DFT results

HSE06+D3 run on W2MoSe3STe2 in P1, Cm order with 17% unlike pairs finished: energy relative to the Cm order with 42% unlike pairs = -7.788 meV/atom
PBEsol run on PbIn₂HgI₃Cl in P1, ordered, space group Cm, 37% unlike pairs finished: energy relative to the Cm order with 42% unlike pairs = 11.09 meV/atom